First-principles data

Compound	Space group	System	Method	Remark	Highest zone-center phonon [cm-1]
CoLuSi	P4/nmm, no. 129	-	hybrid DFT (HSE06)	without LO-TO splitting	378
CuIn3P2Se2	P-4m2	-	PET-OMAD-S (machine-learned potential)	without LO-TO splitting	325
FrLaS2	P63/mmc	-	DFT (PBEsol)	without LO-TO splitting	260
Ba3SeTe2	Immm	-	vdW-DF3-opt2	without LO-TO splitting	115
K2Na2HfTe4	C222	-	DFT (PBEsol)	without LO-TO splitting	222
MoV3	Fm-3m, no. 225	-	PET-OMAD-S (machine-learned potential)	without LO-TO splitting	301
InZn2AgSe4	I-42m, no. 121	-4.5% biaxial strain in the (001) plane	hybrid DFT (HSE06)	without LO-TO splitting	231
Hf2SnSSe5	P3m1	-	HSE06+D3(BJ)	without LO-TO splitting	314
MoCa3O6	R-3, no. 148	-	hybrid DFT (HSE06)	without LO-TO splitting	801
HfLu2MgO6	R-3, no. 148	-	DFT (r2SCAN)	without LO-TO splitting	681
V2HfCaO8	I-4m2, no. 119	-	DFT (r2SCAN)	without LO-TO splitting	925
RuNO2F6	Cmmm, no. 65	at 4.5 GPa	rVV10	doubtful: it relaxed to a cell whose proportions differ from the given one's by over 8%; without LO-TO splitting	2325